Ga3Al10O17 (C2/m) by r2SCAN -> net magnetic moment μ 0.00 μB per atom
L10 FePd (201) by r2SCAN -> electron work function 4.33 eV
Fe₂RuPdP₄ (P1̄, no. 2) by r2SCAN+rVV10 -> mean atomic volume 12.6 Å3/atom
VO2 (Cmcm) by HSE06 -> largest atom-resolved magnetic moment 1.51 Bohr magnetons, magnetisation μ0M 0.00 T, energy gain of the FM state over the most stable alternative spin configuration -9 meV per magnetic atom
Fe₇V₃O₁₆ (P1, no. 1) by r2SCAN+U -> mean atomic volume 10.7 Å3/atom
YCoSi₂ (Cmcm, no. 63), element: Si, hole: whole by r2SCAN, with a whole hole -> position of the first maximum in the first derivative of the full-core-hole Si K-edge XAS spectrum 1838.8 eV, Si K-edge first-peak energy with a full core hole 1844.6 eV, absorption cross-section at the first Si K-edge peak with a full core hole 0.174 Mb, Si K-edge XAS energy at maximum intensity, E_max (FCH) 1844.6 eV
HfSn₃ (Pmma, no. 51) by r2SCAN -> E_form -0.10 eV per atom
Bi₂Ni₂S₅ (P2₁/m, no. 11) by r2SCAN+rVV10 -> largest atom-resolved magnetic moment 1.27 Bohr magnetons, magnetisation μ0M 0.00 T, abs((N_↑ − N_↓)/(N_↑ + N_↓)) at EF 0.00 %
Mn₂VGe (Fm3̄m, no. 225) by r2SCAN -> mean atomic volume 13.9 Å3/atom
Zn₄MoN₄ (P2₁/c, no. 14) by r2SCAN -> net magnetic moment μ 0.00 μB per atom
HfIrSiTe₆ (P3m1, no. 156), spin polarization neglected by r2SCAN+rVV10 -> E_form -0.40 eV per atom
Co4PtZn4 (I4/mmm) by r2SCAN -> E_form -0.10 eV per atom
TiVI₆ (P4₂/m, no. 84) by r2SCAN+U+rVV10 -> largest atom-resolved magnetic moment 2.55 Bohr magnetons, magnetisation μ0M 0.00 T, energy gain of the FM state over the most stable alternative spin configuration -11 meV per magnetic atom
Ni₂HfO₅ (Cmcm, no. 63) by r2SCAN+U -> mean atomic volume 11.5 Å3/atom
AlPO₄-34 by r2SCAN+rVV10 -> density 1.48 g/cm^3, energy relative to competing phases 51 meV/atom, cohesion energy 5.95 eV per atom; vs experiment: AlPO4 (phase not stated): density 2.57 g/cm³ (single crystal)
Mn₃PtS₆ (C2/m, no. 12) by r2SCAN -> theoretical E_gap 0.00 eV
Fe₃V₂O₈ (Cmc2₁, no. 36) by HSE06 -> largest atom-resolved magnetic moment 3.96 Bohr magnetons, magnetisation μ0M 0.00 T
CO₂ (101) (P4₂/mnm, no. 136) by r2SCAN -> surface formation energy 0.05 J/m^2
ordered Cs₂Te₀.₅S₂.₅ (P2₁/m, no. 11), start: HSE06 by G₀W₀@HSE06 -> lowest direct QP gap from one-shot GW starting from HSE06 3.69 eV, smallest vertical gap relative to the band gap Eg, both from HSE06-based G₀W₀ 0.00 eV
NbVO4F2 (P1) by r2SCAN+rVV10 -> density 4.11 g/cm^3, energy relative to competing phases 18 meV/atom, cohesion energy 5.99 eV per atom
ScNiAs (F-43m) by r2SCAN+rVV10 -> net magnetic moment μ 0.00 μB per atom
Zr2SnO5 (P21/c) by r2SCAN+rVV10 -> net magnetic moment μ 0.00 μB per atom
MgHfZn2 (P4/mmm) by r2SCAN -> net magnetic moment μ 0.00 μB per atom
CrZrSe₃F (P3m1, no. 156) by r2SCAN+rVV10 -> density 5.59 g/cm^3, energy relative to competing phases 164 meV/atom, cohesion energy 4.74 eV per atom